First-principles data

| crystal | system | functional | remark | Fermi level position below the valence band maximum of the undoped host at the same hole concentration with a jellium background [eV] |
|---|---|---|---|---|
| 2H-MoTe₂ (P63/mmc) containing 1.6×10²¹ cm⁻³ substitutional Ta_Mo defects (12.5% of Mo sites) | bulk layered structure, periodically repeated neutral impurities, r2SCAN+rVV10 lattice of the pure host, spin-orbit coupling not included | HSE06 on r2SCAN+rVV10 geometries | not checked against measurements; the sampled k-points may miss some valleys | 0.252 |